First-principles data

A zinc-for-vanadium substitution in B2 VRu (on 1 of 16 sublattice sites) was studied in GGA-PBEsol, where its energy of substitution equals -0.80 eV.